{"formula": "YIrIn4", "sg": "Cmcm", "xc": "DFT-r2SCAN", "mean Y Bader volume [Å^3]": 17.7, "mean Ir Bader volume [Å^3]": 25.2, "mean In Bader volume [Å^3]": 23.6}
{"formula": "Cu6AgGa", "sg": "P-6m2", "xc": "DFT-r2SCAN", "CIELAB lightness L*": 88, "a* value": 4, "CIELAB b*": 11, "colour coordinate C* (CIELAB)": 12}
{"formula": "Ca6GeO8", "sg": "Fm-3m", "xc": "r2SCAN with spin–orbit coupling", "spin-splitting energy ΔE (VB) [meV]": 0.00, "valence-band linear Rashba/Dresselhaus spin-splitting coefficient [eV Å]": 0.00, "conduction band spin-splitting energy [meV]": 0.00, "k-linear conduction-band spin-splitting coefficient [eV Å]": 0.00}
{"formula": "Ce2Ru2Pb", "sg": "Cmmm", "xc": "DFT-r2SCAN", "nearest-neighbour Ce–Ru distance [Å]": 2.71, "nearest-neighbour Ru–Pb distance [Å]": 2.80}
{"formula": "LaPdAg2In4", "sg": "R-3m", "xc": "DFT-r2SCAN", "Im ε_inter at ħω = 3 eV": 14, "Im ε_inter at ħω = 5 eV": 5.6}
{"formula": "CsYP4O12", "sg": "P21/c", "xc": "DFT-r2SCAN", "mean net atomic charge of Cs from Bader analysis [e]": 0.91, "mean net atomic charge of Y from Bader analysis [e]": 2.41, "mean net atomic charge of P from Bader analysis [e]": 3.87, "mean net atomic charge of O from Bader analysis [e]": -1.57}
{"formula": "TaPd6Pt", "sg": "I4/mmm", "xc": "DFT-r2SCAN", "remark": "metallic, and in good metals electrons carry most of the heat", "Pugh's ductility index (B/G)": 2.51, "longitudinal sound velocity [km/s]": 4.77, "transverse speed of sound [km/s]": 2.43, "mean sound speed [km/s]": 2.73, "Debye temperature θD [K]": 328, "κph,min [W/(m·K)]": 0.87}
{"formula": "DyCrO4", "sg": "I4122", "xc": "r2SCAN+U", "Cr site magnetic moment without 4f moments [Bohr magnetons]": 0.80}
{"formula": "Y2Ir3Ge", "sg": "P63/mmc", "xc": "DFT-r2SCAN", "volume-normalised absorption cross-section of a small spherical particle in water over 400–700 nm [μm²/μm³]": 12, "volume-normalised absorption cross-section of a small spherical particle in water over 700–1350 nm [μm²/μm³]": 5.2}
{"formula": "BaV2O6", "sg": "C222", "xc": "r2SCAN shifted to the HSE06 gap", "photon energy at which the direct absorption coefficient reaches 1 μm⁻¹ [eV]": 4.54, "calculated offset of the absorption onset above the band gap [eV]": 0.19, "photon energy at which the direct absorption coefficient reaches 10 μm⁻¹ [eV]": 4.77, "linear absorption coefficient (direct transitions, 589 nm) [per μm]": 0.00, "ideal solar conversion efficiency of a 0.5 micron thick PV cell without phonon-assisted absorption [%]": 0.0}
{"formula": "RbBeH3", "sg": "P21/c", "xc": "r2SCAN with spin–orbit coupling", "spin-splitting energy ΔE (VB) [meV]": 0.00, "valence-band linear Rashba/Dresselhaus spin-splitting coefficient [eV Å]": 0.00, "conduction band spin-splitting energy [meV]": 0.00, "k-linear conduction-band spin-splitting coefficient [eV Å]": 0.00}
{"formula": "BaCuP", "sg": "P-6m2", "xc": "DFT-r2SCAN", "C11 [GPa]": 129, "C12 [GPa]": 36.6, "C13 [GPa]": 29.9, "C33 [GPa]": 121, "C44 [GPa]": 34.5}
{"formula": "BaAgAu2Sn", "sg": "I-4m2", "xc": "DFT-r2SCAN", "calculated band-gap energy (incl. SOC) [eV]": 0.00}
{"formula": "Sc5Ga2Te", "sg": "I4/mcm", "xc": "DFT-r2SCAN", "Ga magnetic moment [Bohr magnetons]": -0.03}
{"formula": "Ti2PtGa", "sg": "P4/mmm", "xc": "DFT-r2SCAN", "titanium 3d density of states at the Fermi energy per eV per titanium atom": 0.76, "platinum 5d density of states at the Fermi energy per eV per platinum atom": 0.24, "gallium 4s density of states at the Fermi energy per eV per gallium atom": 0.015, "gallium 4p density of states at the Fermi energy per eV per gallium atom": 0.27}
{"formula": "Sc6IrO12", "sg": "R-3", "xc": "DFT-r2SCAN", "largest spin magnetic moment in an atom-centered sphere [Bohr magnetons]": 1.18}
{"formula": "Sr3Ag4Ga2", "sg": "C2/m", "xc": "DFT-r2SCAN", "cell volume per atom [A^3/atom]": 25.6}
{"formula": "Y2Rh5SnSi2", "sg": "P4/mbm", "xc": "DFT-r2SCAN", "electronic density of states at the Fermi level N(EF) [per eV per atom]": 0.44}
{"formula": "CaMn2AsN", "sg": "Cmcm", "xc": "DFT-r2SCAN", "mean Ca Bader volume [Å^3]": 12.9, "mean Mn Bader volume [Å^3]": 12.8, "mean As Bader volume [Å^3]": 25.0, "mean N Bader volume [Å^3]": 16.2}
{"formula": "C18H18GeSn", "sg": "P-1", "xc": "r2SCAN+rVV10", "energy offset between the first and second valence bands [eV]": 0.00}
{"formula": "La2CoZnC", "sg": "P4/mmm", "xc": "DFT-r2SCAN", "absolute value of eQV_zz/h at the cobalt nucleus [MHz]": 111, "maximum cobalt nuclear quadrupole resonance (NQR) frequency [MHz]": 23.7, "Vzz at the Zn nucleus [×10²¹ V/m²]": -0.74, "asymmetry parameter of the electric field gradient at Zn": 0.15, "absolute value of eQV_zz/h at the zinc nucleus [MHz]": 2.17, "maximum zinc nuclear quadrupole resonance (NQR) frequency [MHz]": 0.649}
{"formula": "C8H16CaO9P2", "sg": "C2/c", "xc": "r2SCAN+rVV10", "nearest-neighbour H–O distance [Å]": 0.97, "nearest-neighbour H–C distance [Å]": 1.09, "shortest C–C distance [Å]": 1.39, "nearest-neighbour P–O distance [Å]": 1.52, "nearest-neighbour Ca–O distance [Å]": 2.35}
{"formula": "NiAuZn6", "sg": "C2/m", "xc": "DFT-r2SCAN", "resistivity–mean free path product along the worst axis [×10⁻¹⁶ Ω m²]": 13.3}
{"formula": "Cs3Tm3PaS8", "sg": "R-3m", "xc": "r2SCAN+rVV10", "M_tot (excl. 4f) [μB per formula unit]": 0.00}
{"formula": "YRhSn2", "sg": "Cmcm", "xc": "DFT-r2SCAN", "electronic density of states at the Fermi level N(EF) [per eV per atom]": 0.38}
{"formula": "Ca2MnTiO6", "sg": "P21/c", "xc": "r2SCAN+U", "C11 [GPa]": 330, "C12 [GPa]": 136, "C13 [GPa]": 120, "C22 [GPa]": 325, "C23 [GPa]": 112, "C33 [GPa]": 358}
{"formula": "Cs4H2BrF", "sg": "Imma", "xc": "r2SCAN+rVV10", "mean net atomic charge of Cs from Bader analysis [e]": 0.81, "mean net atomic charge of H from Bader analysis [e]": -0.77, "mean net atomic charge of Br from Bader analysis [e]": -0.81, "mean net atomic charge of F from Bader analysis [e]": -0.89}
{"formula": "C12H32Cl2MgN4O6", "sg": "P-1", "xc": "r2SCAN+rVV10", "me* [mₑ]": 2.90}
{"formula": "Ti2TaZn", "sg": "P4/mmm", "xc": "DFT-r2SCAN", "absolute value of eQV_zz/h at the tantalum nucleus [MHz]": 382, "maximum tantalum nuclear quadrupole resonance (NQR) frequency [MHz]": 81.9, "Vzz at the Zn nucleus [×10²¹ V/m²]": 0.70, "asymmetry parameter of the electric field gradient at Zn": 0.00, "absolute value of eQV_zz/h at the zinc nucleus [MHz]": 2.07, "maximum zinc nuclear quadrupole resonance (NQR) frequency [MHz]": 0.622}
{"formula": "BaFe2Nb4O14", "sg": "P-1", "xc": "r2SCAN+U", "TCW [K]": -19}
{"formula": "Au6Zn7", "sg": "R-3m", "xc": "DFT-r2SCAN", "Au 5d orbital occupancy per atom": 9.8, "DOS-weighted average of E − EF over occupied Au 5d states [eV]": -4.72, "Zn 3d orbital occupancy per atom": 10, "DOS-weighted average of E − EF over occupied Zn 3d states [eV]": -7.92}
{"formula": "AmBr2", "sg": "Pnma", "xc": "r2SCAN+rVV10", "nearest-neighbour Am–Br distance [Å]": 3.02}